monoclinic GaAlB2P4 [Cm], (0 1 0) facet, 5.2 Å film / optB88-vdW / work function 5.61 eV
ZrTiSi, (001) thin film, about 7 Å thick (on the ordered crystal's own axes), with Hf for the outermost Zr / HSE06 / work function 3.28 eV